According to vdW-DF2, orthorhombic Ag2C2N2TeS [Pmn2_1, No. 31] (remark: doubtful: it includes the strain energy of another functional's geometry) has an alloy formation enthalpy from the Pnnm parent compounds AgCNS and AgCNTe of 12.88 meV atom⁻¹.